Calculated properties

| crystal | space group | case | theory | remark | result |
|---|---|---|---|---|---|
| near-interface trivalent germanium (two Ge back bonds, one O back bond), GeO₂ on Ge(001) | - | 0.9 Å into the Ge from interface 1, total charge -1, reaction: Ge-H + H in a bond of the channel → bare Ge + H2 | HISS | one path at one site in one model; the bonds that change differ from those named; not checked against measurements | Ea (forward) 1.04 eV; activation energy for the reverse reaction, Ea,r 1.32 eV; EFS − EIS -0.28 eV |
| cubic diamond (carbon) | - | substitutional Os (OsC), most stable configuration of each charge state | r2SCAN meta-GGA | - | elastic dipole P at charge 0, with Pij = P δij (positive for expansion of the host) 39.6 eV |
| diffusion of the Si self-interstitial along the coincidence interface of Si-terminated CoSi2(111) with Ta-terminated WC-type TaN(0001) | - | coincidence-site match of 7:12 surface cells, θ = 10.9°, TaN strain -2.2%, -2.2% | r2SCAN meta-GGA | this method missed its lab check; an idealized interface; may depend on the cell's width | energy barrier to migration along [1̄01] 1.90 eV; energy barrier to migration along [12̄1] 1.90 eV |
| isolated slab with 2 metal-atom layers built from bulk P21/c HfO₂ in the (001) orientation | - | lattice relaxed parallel to the surface, original as-cut areas, both faces bare | r2SCAN+rVV10 | not checked against measurements; the film left that phase as it relaxed, and what it became depends on the search | mean Bader charge of the cations in cation layer 1, counted inward from the surface and averaged over the two faces 2.58 e |
| wurtzite Al₀.₆₇Sc₀.₃₃N(0001) film sandwiched between Ti-terminated TiN(111) electrodes under short-circuit conditions | - | 8 cation planes thick, ordered alloy with zigzag chains of the rarer cation, rock-salt TiN strained to fit the film, abrupt single-domain model, with 1/3 N removed for each outermost cation at its top interface, at the bottom electrode | TASK on r2SCAN+rVV10 geometries | the same calculation in r2SCAN+rVV10 missed its lab check; the electrode is strained by up to 5.6%; includes any change in the interface's bonding | Φn(P away from electrode) − Φn(P toward electrode) -1.30 eV |
| a-InGaZnO₄ (cooling rate 270 K/ps) | - | O atom (neighbours Ga at 1.78 Å (which has 4 O), Ga at 1.79 Å (4 O); 3.39 Å from the defect) at interstitial H (charge -1; as H on metal; nearest metals Zn at 1.6 Å, Zn at 1.8 Å, In at 2.7 Å, Zn at 3.2 Å and Zn at 3.6 Å) | LAK ΔSCF on r2SCAN geometries | not checked against measurements; a learned potential made the glass; the structure isn't a minimum in HSE06; usually not the lowest form at this charge; without the cell's charged background, about 0.2 eV higher per unit of positive charge | XPS chemical shift ΔEb of the O 1s level relative to its mean in the defect-free film -0.48 eV |
| F-terminated α-cristobalite SiO₂(101) (4.9 F nm⁻²) | - | etch step (*O)SiF3 + FNO(g) → *ONO + SiF4(g) (FNO breaking the last Si-O back bond; once the site has reacted with 2 HF), simulation cell of 1.63 nm² | transition-state theory on r2SCAN+rVV10 | this method missed its lab check on barriers; a lower path may exist | log10 of the reaction rate per free site in s⁻¹ from the gas phase at 1 Torr and 25 °C -1.4; log10 of the reaction rate per free site in s⁻¹ from the gas phase at 1 Torr and 250 °C -0.7; log10 of the reaction rate per free site in s⁻¹ from the gas phase at 1 Torr and 600 °C -0.1; log₁₀[k(25 °C)/s⁻¹] for reaction from the adsorbed complex 1.0; log₁₀[k(250 °C)/s⁻¹] for reaction from the adsorbed complex 5.2; log₁₀[k(600 °C)/s⁻¹] for reaction from the adsorbed complex 7.5 |
| Mn on the Cu site at the (101)[010] symmetric tilt grain boundary in θ-CuAl₂ | - | 0.92 nm² per solute atom | RPBE | not checked against measurements; a lower structure of the clean boundary exists | Rice-Wang change in work of separation per solute atom, solute at its most stable site on either fracture surface (negative if embrittling) 0.34 eV |
| the reaction TiI4* + SiH3* → TiI3* + SiH3I* on Si/Ti-terminated C54-TiSi2(131) (axes a < b < c) | - | - | RPBE//rev-vdW-DF2 | the saddle has no imaginary mode on a rigid slab | activation barrier from reactants adsorbed at infinite separation 1.21 eV |
| reaction Mo(C6H6)2(g) + 6 O2(g) → Mo(s) + C6H6(g) + 6 CO2(g) + 3 H2(g) | - | - | optB88-vdW//rev-vdW-DF2 | this method missed its lab check, putting depositions too far uphill | reaction energy (electronic) -25.26 eV; Gibbs free energy of reaction at 200 °C and 1 bar partial pressure of each gas -27.34 eV; Gibbs free energy of reaction at 300 °C and 1 bar partial pressure of each gas -27.70 eV; Gibbs free energy of reaction at 400 °C and 1 bar partial pressure of each gas -28.07 eV |
| one chlorine atom introduced into the amorphous TaN structure | - | in one cell, at the most stable site, with nearby atoms Ta 2.48, Ta 2.49, Ta 2.50, N 2.71, N 2.79, N 2.81, Ta 3.02 Å away, without zero-point energy | r2SCAN meta-GGA | not checked against measurements; a most stable site has a host atom moved to another place, and a lower one may have been missed; a learned potential made the glass | lowest site solution energy per atom referenced to gaseous Cl₂ -0.81 eV |
| Mo₅Si₃ (pentamolybdenum trisilicide) | No. 140 | off-center N on the Mo site, crystallographic Mo site with multiplicity 4 and Wyckoff letter b | LAK + defect scattering theory | not checked against measurements | isotropic average of the dilute-limit defect resistivity per at.% 53.8 μΩ cm per at.% |